Calculations on a (310)-oriented surface of HfNbO4 (space group I41md) (2 O termination above 2 O, HfNb and 2 O, from the bulk band edges) with DFT (r2SCAN) yield an ionization potential of 4.1 eV.